dissociation of adsorbed CHOH into adsorbed COH and H on Ni(111) by optB88-vdW//rev-vdW-DF2 (remark: not checked against measurements) → ΔE_rxn (species adsorbed separately) -0.73 eV
bare ruthenium(0001), reaction Hf(OiPr)4 → Hf(OiPr)3* + OiPr* (Hf(OiPr)4 = tetraisopropoxohafnium), 1.57 nm² cell by rev-vdW-DF2//r2SCAN+rVV10 (remark: not checked against measurements) → reaction energy before product desorption, relative to the separated reactants, with the surface annealed -2.68 eV
bare tungsten(110), reaction HfCp2Me2 → Hf(C5H5)2Me* + Me* (HfCp2Me2 = bis(cyclopentadienyl)dimethylhafnium) at a full inhibitor layer of bis(dimethylamino)dimethylsilane (bound by SiMe2(NMe2)2 → SiC4H12N* + C2H6N*; 1.3 per nm²), less one molecule per cell,, 1.48 nm² cell by r2SCAN+rVV10 (remark: not checked against measurements) → reaction energy with the products still adsorbed, referenced to the separated reactants -1.47 eV
amorphous SiO2 structure of typical density obtained via bond-switching moves, reaction Si-O + H2O → Si-OH + H-O of one molecule with one Si-O bond, at one 1.6 Å bond picked as typical, with the attacked Si bonded to 4 O, and the leaving O to 2 Si at an angle of 156° to the bond by PBE0-D3(BJ) on r2SCAN+rVV10 geometries (remark: the same calculation in r2SCAN+rVV10 missed its lab check on reaction energies; the glass is a bond-switching model) → energy of the product minus that of the free molecule plus the empty glass 0.45 eV
Si(100) 2×1 with both atoms of every dimer bearing one H, etch step (*O)(*Si)(*SiH)SiH + F2(g) → (*O)(*Si)SiHF + *SiHF (F2 breaking the Si-Si dimer bond; O inserted in one of its back bonds), 1.18 nm² cell by ωB97M-V//r2SCAN+rVV10 (remark: not checked against measurements) → product energy with respect to the separated reactants -8.49 eV, reaction energy ΔE = E(product) − E(separated reactants), most favorable site found -8.59 eV
C2* → 2 C* on the Ir(211) surface by optB88-vdW//rev-vdW-DF2 (remark: not checked against measurements) → ΔE_rxn (species adsorbed separately) 0.02 eV
β-Si3N4(0001) with 6.0 NH2 and 6.0 NH per nm², etch step (*N)2SiF2 + CH2F2(g) → (*N)SiF3 + *N(CH2F) (CH2F2 breaking the Si-N back bond; once the site has reacted with 1 HF; the site also has a dative bond to *NH2), 1.50 nm² cell by HSE06-D3(BJ)//r2SCAN+rVV10 (remark: not checked against measurements; other bonds change too) → reaction energy ΔE = E(product) − E(separated reactants), most favorable site found -0.25 eV
wurtzite CoO(0001) with 5.7 bridging OH per nm² (a model of cobalt's native oxide), reaction O-H* + RuCp2 → O-Ru(C5H5)* + CpH (RuCp2 = bis(cyclopentadienyl)ruthenium), 1.40 nm² cell by HSE06-D3(BJ)//r2SCAN+rVV10 (remark: not checked against measurements) → reaction energy with the products still adsorbed, referenced to the separated reactants 0.96 eV, ΔE, separated reactants → separated products 1.71 eV, E(separated products) − E(separated reactants), with the surface annealed 1.67 eV, byproduct desorption energy, E_des 0.75 eV
reaction of MoCl* with H* forming Mo* and HCl* on Mo(321) by RPBE//rev-vdW-DF2 (remark: this method puts whole depositions too far uphill) → ΔE_rxn (species adsorbed separately) 2.66 eV
monoclinic ZrO2(-111), hydroxylated (4.5 bridging OH per nm²), reaction [C2H5O]* + HfCl4 → Cl* + [C2H5O]HfCl3* at a full inhibitor layer of ethanol (bound by EtOH + OH* → C2H5O* + H2O; 4.5 per nm²), 1.33 nm² cell by ωB97M-V//r2SCAN+rVV10 (remark: not checked against measurements; in the adsorbed product the ligand only bridges to the surface; other bonds change too) → reaction energy with the products still adsorbed, referenced to the separated reactants -2.87 eV
formation of dmap* and BH2* from BH2OCH(CH2N(CH3)2)(CH3)* on the (111) surface of copper, dmap: 1-dimethylamino-2-propoxide by RPBE//rev-vdW-DF2 (remark: not checked against measurements) → ΔE_rxn (species adsorbed separately) 0.98 eV
dissociation of Al(CH3)2Cl* into Al(CH3)2* and Cl* on the Al-terminated θ-CuAl2(001) surface precovered with 10.9 N atoms/nm², 1.46 nm² cell by RPBE//rev-vdW-DF2 (remark: this method puts whole depositions too far uphill; the surface itself rearranges; may include a further rebuilding of the surface) → ΔE_rxn (species adsorbed separately) 0.80 eV
otherwise clean GaAs(001) with the β2(2×4) reconstruction, reaction H* + H* → H2(g) (recombinative desorption) at a threefold atom at the trench's edge and the dimer atom that it bears (Ga-H and As-H), 2.55 nm² cell by RPBE//r2SCAN+rVV10 (remark: not checked against measurements) → energy change of reaction, final state = separated products -0.09 eV, reaction energy to the adsorbed products, before desorption -0.05 eV, E_des (product) -0.05 eV
cleavage of hydrogen from surface-bound CH2CH, with CH2C and H both staying adsorbed, on NiSi2(111) terminated by silicon by rev-vdW-DF2 (remark: not checked against measurements) → ΔE_rxn (species adsorbed separately) 0.57 eV
the reaction AlH(Me-amd)* → Al(Me-amd)* + H* on Al/Co-terminated CoAl(110), Me-amd: N,N'-dimethylacetamidinate by RPBE//rev-vdW-DF2 (remark: this method puts whole depositions too far uphill) → ΔE_rxn (species adsorbed separately) -0.07 eV
amorphous HfO2 surface with an OH density of 6.7 nm⁻², reaction O-H* + Ru(EtCp)2 → O-Ru(EtCp)* + EtCpH (Ru(EtCp)2 = bis(ethylcyclopentadienyl)ruthenium) at a full inhibitor layer of butanethiol (bound by BuSH + OH* → C4H9S* + H2O; 3.3 per nm²), 1.19 nm² cell by HSE06-D3(BJ)//r2SCAN+rVV10 (remark: not checked against measurements; one patch of a glass that a learned potential made) → reaction energy with the products still adsorbed, referenced to the separated reactants 0.64 eV
CH3CCH3(ads) → CH3CCH2(ads) + H(ads) on Al-terminated γ-TiAl(110) by r2SCAN+rVV10//rev-vdW-DF2 (remark: not checked against measurements; the slab's lower magnetic state isn't used) → ΔE_rxn (species adsorbed separately) -0.66 eV
clean TiN(100), reaction BuCN → C5H8N* + H* (by C-H scission, with the H going to the surface's N; BuCN = pentanenitrile), 1.16 nm² cell by r2SCAN+rVV10 (remark: not checked against measurements) → reaction energy with the products still adsorbed, referenced to the separated reactants -0.49 eV
CH3NH2* → CH3* + NH2* on Ni/Si-terminated NiSi(111) by optB88-vdW//rev-vdW-DF2 (remark: not checked against measurements) → ΔE_rxn (species adsorbed separately) -1.15 eV
the reaction Mo(N(CH3)2)2(NH)* → Mo(N(CH3)2)2N* + H* on Mo/N-terminated β-Mo2N(001) by RPBE//rev-vdW-DF2 (remark: this method puts whole depositions too far uphill) → ΔE_rxn (species adsorbed separately) -0.57 eV
hydrogenated amorphous silicon carbide (a-SiC:H, 42 at.% H, Si40C44H60 cell), reaction Si-C + HF → Si-F + H-C of one molecule with one Si-C bond, at one 1.89 Å bond picked as typical, with the attacked Si bonded to 4 C, and the leaving C to 2 H and 2 Si at angles of 105°, 107° and 115° to the bond by r2SCAN on r2SCAN+rVV10 geometries (remark: the same calculation in r2SCAN+rVV10 missed its lab check on reaction energies; the glass is a bond-switching model) → energy of the product minus that of the free molecule plus the empty glass 0.22 eV
amorphous WO3 with 4.1 OH per nm² (a model of tungsten's native oxide), reaction aniline → NHPh* + H* (by N-H scission), 1.46 nm² cell by rev-vdW-DF2//r2SCAN+rVV10 (remark: not checked against measurements; one patch of a glass that a learned potential made) → reaction energy with the products still adsorbed, referenced to the separated reactants -0.37 eV
F-covered Pt(111) (0.9 F atoms per nm² on the terrace), etch step *Pt + *F → PtF(g) (the Pt is an adatom, and takes F from the terrace), 1.07 nm² cell by r2SCAN+rVV10 (remark: not checked against measurements; another form of the site takes a further ligand with no barrier; its electronic state is in doubt) → reaction energy to the adsorbed products, before desorption -0.89 eV
amorphous Ta2O5 surface with an OH density of 4.7 nm⁻², reaction Ru(tmm)(CO)3 → Ru(tmm)(CO)2* + CO (Ru(tmm)(CO)3 = tricarbonyl(trimethylenemethane)ruthenium) at a full inhibitor layer of acetylacetone (enol) (bound by Hacac + OH* → C5H7O2* + H2O; 3.1 per nm²), 1.27 nm² cell by optB88-vdW//r2SCAN+rVV10 (remark: not checked against measurements; one patch of a glass that a learned potential made; the slab has a lower form) → reaction energy with the products still adsorbed, referenced to the separated reactants 0.59 eV, ΔE, separated reactants → separated products 0.68 eV
the reaction CHCCH* → CHCC* + H* on N-terminated ε-TaN(10-11) by r2SCAN+rVV10//rev-vdW-DF2 (remark: not checked against measurements) → ΔE_rxn (species adsorbed separately) -0.25 eV
*Si2H6 + *I → *SiH3SiH2 + *HI over Si-terminated TiSi(210) (cell axes b < c < a) by rev-vdW-DF2 (remark: not checked against measurements; an adsorbate has partly split) → ΔE_rxn (species adsorbed separately) 0.86 eV
reaction Al(C2H5)(acac)* → Al(C2H5)* + acac* on Al-terminated RuAl(100), acac: acetylacetonate by RPBE//rev-vdW-DF2 (remark: this method puts whole depositions too far uphill) → ΔE_rxn (species adsorbed separately) 1.66 eV
decomposition SiH4* → SiH3* + H* over MnP-structured RhSi (011), Si termination, axes b < a < c by rev-vdW-DF2 (remark: not checked against measurements) → ΔE_rxn (species adsorbed separately) -1.01 eV
the reaction Ti(C2H5)Cl3* → Ti(C2H4)Cl3* + H* on Al-terminated Al3Ti(110) by r2SCAN+rVV10//rev-vdW-DF2 (remark: this method puts whole depositions too far uphill) → ΔE_rxn (species adsorbed separately) 0.38 eV
amorphous Na2Si2O5, reaction Si-O + H2O → Si-OH + H-O of one molecule with one Si-O bond, at one 1.67 Å bond picked for a low product, with the attacked Si bonded to 4 O, and the leaving O to 2 Si and 1 Na at angles of 92° and 150° to the bond by rev-vdW-DF2 on r2SCAN+rVV10 geometries (remark: the same calculation in r2SCAN+rVV10 missed its lab check on reaction energies; a learned potential made the glass; other bonds change too; the search is unsure in glasses with a metal) → energy of the product minus that of the free molecule plus the empty glass -1.21 eV
isomerization of cyclic CCCHCHCCCHCH(ads) to CHCHCCCHCHCC(ads) over Al/Ir-terminated IrAl (110) by RPBE//rev-vdW-DF2 (remark: not checked against measurements) → ΔE_rxn (species adsorbed separately) -0.01 eV
the reaction RhCl* → Rh* + Cl* on Rh(111) by r2SCAN+rVV10//rev-vdW-DF2 (remark: this method puts whole depositions too far uphill; the slab's lower magnetic state isn't used) → ΔE_rxn (species adsorbed separately) -0.03 eV